First-principles data

compound & symmetry & theory & hole mass (harmonic mean over directions) [m_e] \\
\hline
rutile tin dioxide & P4₂/mnm & LAK & 1.501 \\